| Formula | System | Functional | Remark | Result |
|---|---|---|---|---|
| dissociation of adsorbed NH into adsorbed H and N on Cu(111) | - | r2SCAN+rVV10//rev-vdW-DF2 | the same calculation in rev-vdW-DF2 missed its lab check | forward activation barrier from the adsorbed reactant 2.16 eV |
| CHNH* → CNH* + H* on Al/Ni-terminated NiAl(110) | - | optB88-vdW//rev-vdW-DF2 | the same calculation in rev-vdW-DF2 missed its lab check | forward activation barrier from the adsorbed reactant 1.03 eV |
| dissociation step *CH3NH2 → *CH3 + *NH2 on the (111) facet of NiSi terminated by both Ni and Si | - | rev-vdW-DF2 | this method missed its lab check | forward activation barrier from the adsorbed reactant 1.76 eV; apparent activation barrier, referenced to the gas-phase reactant 0.29 eV |
| the reaction Rh(CO)* → Rh* + CO* on Rh(111) precovered with 9.9 AlCl per nm² | 1.01 nm² cell | RPBE//rev-vdW-DF2 | the surface itself rearranges; the layer rearranges into a higher form than its reference, and a lower one may exist | forward activation barrier from the adsorbed reactant 1.77 eV |
| SiF3* dissociation to SiF2* + F* at the (321) surface of molybdenum | - | rev-vdW-DF2 | this method missed its lab check | forward activation barrier from the adsorbed reactant 0.23 eV |
| reaction Sc(Cp)* → Sc* + (Cp)* on Al/Sc-terminated Al3Sc(111) | - | rev-vdW-DF2 | this method missed its lab check; a much lower path may exist; DFT didn't follow the whole path | forward activation barrier from the adsorbed reactant 1.83 eV |
| the reaction MoO2Cl2* → MoOCl2* + O* on Si-terminated tetragonal MoSi2(112) precovered with 16.9 Si per nm² | 1.24 nm² cell | r2SCAN+rVV10//rev-vdW-DF2 | the same calculation in rev-vdW-DF2 missed its lab check on clean surfaces' barriers; the surface itself rearranges; the layer rearranges into a lower form than its reference; the layer has a lower arrangement that the search missed; the saddle has no imaginary mode on a rigid slab; counts from the reactant's rearranged layer; the top may be too high, as its layer is in a higher form than the reactant's; the saddle is mainly another motion than the bond's breaking; further bonds break past the saddle | forward activation barrier from the adsorbed reactant 0.07 eV |
| the reaction Ti(NH3)Cl2* → Ti(NH3)Cl* + Cl* on N/Ti-terminated TiN(100) | - | r2SCAN+rVV10//rev-vdW-DF2 | the same calculation in rev-vdW-DF2 missed its lab check; the top lies below the separated reactants or products | forward activation barrier from the adsorbed reactant 1.07 eV |
| scission of chemisorbed SiH4 into adsorbed SiH3 and adsorbed H on CsCl-type RuSi(110) with Ru/Si termination | - | r2SCAN+rVV10//rev-vdW-DF2 | the same calculation in rev-vdW-DF2 missed its lab check; it probably has a faster way to split | forward activation barrier from the adsorbed reactant 0.44 eV; apparent activation barrier, referenced to the gas-phase reactant -1.34 eV |
| the reaction CHNH* → CNH* + H* on Si-terminated CoSi2(111) | - | rev-vdW-DF2 | this method missed its lab check; the barrier may be too low, as DFT didn't follow the whole path | forward activation barrier from the adsorbed reactant 1.27 eV |
| SiCH3* dissociation to CH3* + Si* at the (0001) surface of ruthenium | - | rev-vdW-DF2 | this method missed its lab check | forward activation barrier from the adsorbed reactant 1.11 eV |
| the reaction CHCH(CH)O* → CHCH(C)O* + H* on Ir(211) | - | r2SCAN+rVV10//rev-vdW-DF2 | the same calculation in rev-vdW-DF2 missed its lab check | forward activation barrier from the adsorbed reactant 0.79 eV |
| dissociation step *CCCHCC → *CHCC + *C2 on the (110) facet of RhAl terminated by both Al and Rh | - | rev-vdW-DF2 | this method missed its lab check | forward activation barrier from the adsorbed reactant 1.85 eV |
| reaction CHC(a) → C2(a) + H(a) on δ-Ni2Si(100), Ni termination, b < a < c axis convention | - | optB88-vdW//rev-vdW-DF2 | the same calculation in rev-vdW-DF2 missed its lab check | forward activation barrier from the adsorbed reactant 0.99 eV |
| C2H6* → C2H5* + H* on Al/Co-terminated CoAl(110) | - | optB88-vdW//rev-vdW-DF2 | the same calculation in rev-vdW-DF2 missed its lab check | forward activation barrier from the adsorbed reactant 0.69 eV; apparent activation barrier, referenced to the gas-phase reactant 0.42 eV |
| C2H6_ads → C2H5_ads + H_ads on aluminum-terminated theta-phase CuAl2(001) | - | rev-vdW-DF2 | this method missed its lab check | forward activation barrier from the adsorbed reactant 1.36 eV; apparent activation barrier, referenced to the gas-phase reactant 1.16 eV |